Li$_{2}$MgI$_{4}$ [Cmmm] by DFT (r2SCAN) → lowest ω$_{opt}$(Γ) (< 0 if imaginary) 48.25 1/cm, ε$_{∞}$ (isotropic average) 3.780, polarization-averaged long-wavelength refractive index 1.944
CsRbInGaO4 [I-4], at 9 GPa by DFT (PBEsol) → ε(0) 9.2
MnNi$_{2}$ [C2/m] by DFT (r2SCAN) (remark: not the ground state) → mass density 8.246 g/cm3, mean nearest-neighbour distance 2.475 Å, cell parameter a 7.818 Å, unit-cell edge length b 3.677 Å, lattice parameter c 5.003 Å, conventional-cell β 105.2 °
Mn$_{4}$Pt$_{4}$BiSb$_{3}$ [P$\bar{4}$3m] by DFT (r2SCAN) → lowest ω$_{opt}$(Γ) (< 0 if imaginary) 72.15 1/cm
Sc$_{6}$Al$_{2}$O [Fm$\bar{3}$m] by hybrid DFT (HSE06) → heat of formation -0.93 eV/atom
TiPt$_{5}$P [P4/mmm], shear strain of +2.25% between the [110] and [001] directions by hybrid DFT (HSE06) → calculated band gap 0.00 eV
indium oxide [Pnma] by r2SCAN+D3(BJ)-ATM (remark: doubtful) → ε$_{∞}$ (isotropic average) 5.473, polarization-averaged long-wavelength refractive index 2.340; vs expt.: In2O3 (Ia-3): electronic permittivity 4.08 (single crystal), refractive index 2.1
Hf$_{2}$ZrGa$_{3}$ [Cmmm], +2.25% biaxial (001) strain at constant perpendicular cell length by hybrid DFT (HSE06) → density of electronic states g(E) within roughly 0.2 eV on either side of the Fermi level 0.544 states/eV per atom, strain energy 14.84 meV per atom, average in-plane stress (tensile positive) 5.432 GPa
LaBrClI [Pm], shear strain of +1.12% between the [100] and [010] directions by DSH → calculated minimum direct energy gap 4.764 eV
BaPtInSn2 [Imm2] by SG4 → heat of formation -0.71 eV/atom
LaRhGe [I4$_{1}$md] by DFT (PBEsol) → lowest ω$_{opt}$(Γ) (< 0 if imaginary) 26.24 1/cm
Na$_{3}$WO$_{3}$F$_{3}$ [R3] by AM05 → calculated minimum direct energy gap 4.606 eV
ordered In$_{0.5}$Ga$_{1.5}$Ge$_{2}$O$_{7}$ [R$\bar{3}$m] by hybrid DFT (HSE06) → highest Gamma-point phonon wavenumber of the calculated cell 924.8 1/cm
RbSnAs [R3m] by DFT (PBEsol) → heat of formation -0.36 eV/atom
Zn$_{2}$Sn$_{2}$AsBiSb$_{2}$ [C2] by DFT-LDA → heat of formation -0.01 eV/atom
ordered Zr$_{0.5}$Ti$_{0.5}$Si [Pmn2$_{1}$] by r2SCAN+rVV10 → heat of formation -0.89 eV/atom